BEEF-vdW run on Pb3Ni2O5 [Cmmm] (remark: doubtful: it includes the strain energy of another functional's geometry) finished: formation energy from the elements = -0.86 eV atom⁻¹
LDA run on Mo3TaSe7Te [P3m1] (remark: doubtful: it includes the strain energy of another functional's geometry) finished: formation energy from the elements = -0.68 eV atom⁻¹